Crystal, Case, Functional, Remark, +2/+1 CTL referenced to the VBM of amorphous In2O3 [eV]
oxygen-vacancy–sulfur complex near the interface of an amorphous HfO2 film on amorphous In2O3, "z = 6.5 Å into amorphous In2O3, with z = 0 at interface 1", TASK, one site in one model; a metastable level in HSE06; the glass itself may hold the carrier; the same calculation in HSE06 missed its lab check, 1.17